Calculated properties

Compound, Symmetry, Case, Functional, Remark, Result
tungsten digermanide, No. 180, -, r2SCAN meta-GGA, -, V/N 15.1 Å³ per atom
rubidium samarium fluoride (RbSm3F10), No. 225, -, r2SCAN meta-GGA, -, maximum zone-center phonon frequency without the nonanalytic correction 491 1/cm; Raman shift of the strongest line from 120 to 400 cm⁻¹ 337 1/cm; scattering efficiency S of the strongest band at Raman shifts from 120 to 400 cm⁻¹ 13.9 10⁻⁹ per cm and steradian; peak area of the strongest Raman mode in the 120–400 cm⁻¹ region normalized to the area of the entire spectrum 33 %; Raman efficiency summed over all non-longitudinal modes between 120 and 400 cm⁻¹ 37.5 10⁻⁹ per cm and steradian
Cd5Te4S, No. 160, -, r2SCAN meta-GGA, -, "aa component of the lattice thermal conductivity tensor at 300 K (BTE with r2SCAN force constants) 3.66 W m⁻¹ K⁻¹; κ_lat,b (300 K, BTE, r2SCAN) 3.66 W m⁻¹ K⁻¹; lattice thermal conductivity along the c axis at 300 K (BTE, r2SCAN) 3.51 W m⁻¹ K⁻¹; cutoff MFP giving half of the total lattice thermal conductivity at 300 K by the BTE with the r2SCAN meta-GGA 138.6 nm; average lattice thermal conductivity κ_L at 300 K without isotope scattering (Boltzmann transport equation, r2SCAN) 3.65 W m⁻¹ K⁻¹; 4ph scattering rate Γ_4ph normalised by the total rate for heat-carrying modes at 300 K (BTE with r2SCAN force constants) 28.9 %"
strontium silver tin sulfide (SrAg2SnS4), No. 23, -, r2SCAN meta-GGA, -, V/N 24.0 Å³ per atom
strontium palladium antimonide (SrPd4Sb2), No. 136, -, r²SCAN+rVV10, -, magnetization M 0.00 μB per atom
copper nickel oxide (Cu2NiO3), No. 59, -, r2SCAN meta-GGA, -, maximum local magnetic moment 1.57 μ_B; magnetization 0.00 T; energy of the lowest non-ferromagnetic order relative to the ferromagnetic state -105 meV per magnetic atom
Zr2ZnC, Cmcm, -, isotropic Eliashberg theory in r²SCAN, -, isotropic Eliashberg T_c 0.0 K
yttrium copper antimonide (YCuSb2), No. 129, (112) surface plane, r2SCAN meta-GGA, -, surface formation energy 0.77 J m⁻²
cesium iron molybdenum oxide (Cs4FeMo3O12), No. 9, -, r²SCAN+U, without LO-TO splitting, highest phonon wavenumber at q = 0 (without LO–TO splitting) 955 1/cm
Cu3MgV4O14, P1, -, r²SCAN+U, -, mean free path at which the normalized cumulative κ_ph reaches 0.5 at 300 K in r²SCAN+U BTE calculations 2.9 nm; r2SCAN+U BTE 4ph share of heat-carrying phonon scattering at T = 300 K 34.7 %
magnesium vanadium oxide (Mg3VO4), No. 221, -, derived from Berry phases for the Born charges (r²SCAN+U), -, largest principal value of Z*(V) 1.81 e
barium indium antimonide (Ba5In2Sb6), No. 55, -, r2SCAN meta-GGA, -, G-modulus 21 GPa; E-modulus 51 GPa
barium zinc oxide (Ba3ZnO4), No. 62, -, HSE06 hybrid DFT, without LO-TO splitting, highest phonon wavenumber at q = 0 (without LO–TO splitting) 531 1/cm
D022 vanadium trialuminide, No. 139, -, r2SCAN meta-GGA, -, calculated density 3.79 g/cm^3; E_hull (compound itself excluded from the hull) -108 meV per atom; atomisation energy per atom 4.20 eV/atom; D(E_F) 0.17 per eV per atom
CaGeF6, No. 148, -, "PBEsol, with the gap widened to HSE06's", -, ε_∞ (scissor-corrected to the HSE06 gap) 1.9; static dielectric constant with the band gap corrected to the HSE06 value 5.3
strontium palladium arsenide (SrPd4As2), No. 65, -, r2SCAN meta-GGA, -, calculated density 8.45 g/cm^3; E_hull (compound itself excluded from the hull) 32 meV per atom; atomisation energy per atom 4.09 eV/atom; D(E_F) 0.40 per eV per atom